{"compound": "Ti4MoNi", "space_group": "P4/mmm", "method": "SevenNet-0 (machine-learned potential)", "volume [Å³/atom]": 15.4}
{"compound": "tetragonal YRh₂Sn(100) slab", "space_group": "I4/mmm", "system": "film 6.7 angstroms in thickness", "method": "HSE06 hybrid DFT", "computed band gap Eg [eV]": 0.00}